Simulation summary

PBEsol (partly with r2SCAN force constants) + T-matrix and Boltzmann transport predicts that $\mathrm{C_{Al}}$ in α-Al$_2$O$_3$ (1E20 defects/cm3 of charge +1, C relaxes away from the ideal site, phonon scattering by carriers not included) (remark: the same calculation in r2SCAN missed its lab check on dopants that give free carriers; the defect's scattering is probably a little low) has an average inverse relaxation time for phonon-defect scattering at 2 THz of 1.7 ns⁻¹, an average inverse relaxation time for phonon-defect scattering at 3 THz of 8.6 ns⁻¹, an average inverse relaxation time for phonon-defect scattering at 4 THz of 28 ns⁻¹, an average inverse relaxation time for phonon-defect scattering at 6 THz of 180 ns⁻¹, an average inverse relaxation time for phonon-defect scattering at 8 THz of 190 ns⁻¹ and an average inverse relaxation time for phonon-defect scattering at 12 THz of 220 ns⁻¹.
r2SCAN meta-GGA gives an In atom (neighbours O at 2.03, 2.10, 2.13, 2.15 and 2.22 Å; nearest metal Ga at 3.09 Å; 2.47 Å from the defect) at an O vacancy (charge +1; the missing O was bonded to 1 In and 2 Ga; nearest metals Ga at 1.8 Å, Ga at 2.0 Å, In at 2.5 Å, In at 3.2 Å and Ga at 3.7 Å) in a-InGaZnO$_4$ (cooling rate 3 K/ps) (remark: a learned potential made the glass; this form is never the stable one in HSE06) a s-orbital spin population in the atom's PAW sphere of -0.001 electrons, a p-projected spin density integrated over the atomic PAW sphere of 0.001 electrons and a local d spin magnetization in the PAW sphere of 0.003 electrons.
optB88-vdW//rev-vdW-DF2 gives the reaction TaI5(g) + 13/8 Si2H6(g) → TaSi2(s) + 5/4 SiI4(g) + 39/8 H2(g) (remark: this method missed its lab check, putting depositions too far uphill) a reaction energy without zero-point or thermal corrections of -1.31 eV, a Δ$_r$G at 200 °C, p$_i$ = 1 bar for every gas of -3.08 eV, a Δ$_r$G at 300 °C, p$_i$ = 1 bar for every gas of -3.41 eV and a Δ$_r$G at 400 °C, p$_i$ = 1 bar for every gas of -3.74 eV.
r2SCAN meta-GGA predicts that single hydrogen atom at an oxygen vacancy site in amorphous In-Ga-Zn oxide, cation ratio In:Ga:Zn = 1:1:2 (+1 charge state, H–Zn bond lengths 1.67 Å and 1.70 Å, shortest H···O distance 2.74 Å) (remark: a learned potential made the glass; this method's wavenumbers just missed their lab check) has a top harmonic frequency among the H vibrations of 1413 cm-1 and a net charge on H by Bader partitioning of -0.42 e.
HSE06 hybrid DFT predicts that $\mathrm{Rh_{Zn}}$ in zincite (ZnO) has a highest stable defect charge state of 2 e and a minimum stable charge state of 0.00 e.
r2SCAN + a Boltzmann size-effect model gives tetragonal Mo$_5$Si$_3$ [I4/mcm, tetragonal] ((111) single crystal, transport along [10$\bar{1}$], fully diffuse surface scattering (p = 0)) (remark: not checked against measurements; its bulk resistivity comes from a calculation that missed its lab check) a thin-film resistivity at 295 K and 5 nm thickness of 57.3 μΩ-cm, a thin-film resistivity at 295 K and 10 nm thickness of 49.0 μΩ-cm and a thin-film resistivity at 295 K and 20 nm thickness of 45.0 μΩ-cm.
r2SCAN meta-GGA predicts that Zr on La's site next to interstitial O in hexagonal La2O3 [P-3m1] (charge -1, C3 but nearly C3v symmetry, local vibrational mode: the 2nd highest of 2, mostly of atoms other than the defect's O) (remark: its lab check passed, but had no case like this) has a wave number within the harmonic approximation of 616 cm-1.
r2SCAN+rVV10//rev-vdW-DF2 gives the elementary step Si$_2$H$_6$* + F* ⟶ SiH$_3$SiH$_2$* + HF* on F-precovered Mo(110) at 10.7 F per nm² (1.12 nm² surface supercell) (remark: not checked against measurements; the layer rearranges into a higher form than its reference, and a lower one may exist; an adsorbed state may be short-lived; it may split as it lands; the layer has a lower arrangement that the search missed) an energy change of the surface reaction, each species adsorbed on its own of -0.85 eV.
CCSD(T) with measured sublimation enthalpies predicts that the reaction Ir(EtCp)(chd)(g) + 9/4 CH3OH(g) → Ir(s) + 13/2 C2H4(g) + 9/4 CO(g) (chd: 1,3-cyclohexadiene) has a ΔH_298K for the reaction of 3.73 eV.
scalar-relativistic r2SCAN predicts that an isolated pair of neutral Cd and Xe atoms (lowest electronic state found, spin-unrestricted) has a mean-square total spin ⟨S²⟩ at a distance of 3.75 Å of 0.00.
r2SCAN meta-GGA gives an In atom (with a share of the trapped electrons; neighbours O at 2.10, 2.12, 2.13, 2.28 and 2.44 Å; nearest metal In at 3.20 Å; 2.17 Å from the defect) at an O vacancy (charge 0; the missing O was bonded to 2 In and 2 Zn; nearest metals In at 1.8 Å, In at 2.2 Å, Zn at 2.4 Å, Zn at 3.0 Å and Zn at 3.4 Å) in amorphous 1:1:4 indium-gallium-zinc oxide (remark: such values missed their lab check, which had only other elements; a learned potential made the glass; it may ionize in a larger cell) a ¹¹⁵In NMR quadrupolar coupling parameter C_Q of 221 MHz and a quadrupole asymmetry parameter η of 0.67.
TASK predicts that an O vacancy with extra NH, near the a-HfO$_2$/a-In$_2$O$_3$ interface (in the amorphous In$_2$O$_3$, 0.6 Å away from interface 1) (remark: one site in one model; the glass itself may hold the carrier; includes a wider rearrangement of the stack; the same calculation in HSE06 missed its lab check) has a Fermi level above the amorphous In$_2$O$_3$ VBM at which charge states +2 and 0 have equal formation energy of 0.65 eV.
PBEsol + dilute-defect thermodynamics gives Al$_2$Sc [Fd$\bar{3}$m, cubic] (0.2 at.% Al-rich) (remark: the same calculation in r2SCAN missed its lab check on diffusion in compounds) an apparent activation energy for diffusion by the Al vacancy mechanism at 300 °C, including vacancy formation and migration of 2.45 eV, an apparent activation energy for diffusion by the Sc vacancy mechanism at 300 °C, including vacancy formation and migration of 2.06 eV, an apparent diffusion activation energy at 300 °C, Al antisite–vacancy complex mechanism, formation plus migration of 2.30 eV, an apparent diffusion activation energy at 300 °C, Sc antisite–vacancy complex mechanism, formation plus migration of 5.33 eV and a Q$_{eff}$ for diffusion via divacancies at 300 °C, E$_f$ + E$_m$ of 3.76 eV.
r2SCAN meta-GGA predicts that an O atom (bonded to 1 In and 3 Zn; 2.80 Å from the defect) at interstitial H (charge -1; as H on metal; nearest metals In at 2.0 Å, In at 2.1 Å, Zn at 2.4 Å, Zn at 2.6 Å and Zn at 2.7 Å) in a-In-Zn-O (cation ratio In:Zn = 1:3) (remark: not checked against measurements; a learned potential made the glass; usually not the lowest form at this charge; without the cell's charged background, about 0.2 eV higher per unit of positive charge; with the core hole its sign may differ) has an O 1s binding energy shift in the initial-state approximation, relative to the O mean in the pristine film of 0.35 eV and an O 1s BE shift (initial state only, same atom, defective minus pristine) of -0.19 eV.
B3LYP-D4/C-PCM predicts that the third transition state in the aqueous cleavage of the Ti-N bond of Ti(OH)3-NHTi(OH)3 (a cluster model of the oxidised surface of a nitride of Ti) by HO2⁻ (keeping its O-O bond) (3 further explicit waters, etchant at 1 mol/L, a path on which the metal first binds the new group; at this point: Ti-N breaks) has an internuclear distance of the scissile Ti–N bond to the leaving group of 3.042 angstrom and an imag. freq. (abs. value) of 112 cm-1.
r2SCAN+rVV10 predicts that the reaction [C2H3O2]* + Hf(MeCp)2Me(OMe) → Me* + [C2H3O2]Hf(MeCp)2(OMe) (Hf(MeCp)2Me(OMe) = methoxo(methyl)bis(methylcyclopentadienyl)hafnium) at a full inhibitor layer of acetic acid (bound by AcOH + NH2* → C2H3O2* + NH3; 4.3 per nm²) on amorphous Si$_3$N$_4$ with surface densities of 4.3 NH$_2$ and 4.3 NH per nm² (1.16 nm² surface unit cell) (remark: not checked against measurements; its edge-sharing tetrahedra may be unusually reactive; one patch of a glass that a learned potential made; the slab has a lower form) has a reaction energy from the separated reactants to the adsorbed products of -0.45 eV.